Calculated properties

[r²SCAN+rVV10] TaOAt2 (space group C2/m) (remark: One compound that might be among its lowest competing phases, Ta2At5 (structure by analogy, space group Ia-3d, with 168 atoms in its primitive cell), went uncalculated, so the energy above the hull may be too low): E above hull = 7 meV/atom
[r²SCAN] Ba2Al2Ge2P (space group C2/m): occupied Ge 4p band center relative to the Fermi level = -1.75 eV, P 3p electron count per atom (filled states) = 4.5, occupied P 3p band center relative to the Fermi level = -2.22 eV